| Compound | System | Method | Remark | Highest harmonic wavenumber of the defect with the host atoms frozen [1/cm] | net charge on that Cl (Bader partitioning) [e] |
|---|---|---|---|---|---|
| amorphous InGaZnO4 with one O atom replaced by Cl | charge -1, as a chloride ion, with two electrons trapped near it, with Cl bonded to Zn at 2.35 Å, In at 2.61 Å, Ga at 2.65 Å | r²SCAN | a learned potential made the glass; in a larger cell the conduction band may take its electrons | 271 | -0.66 |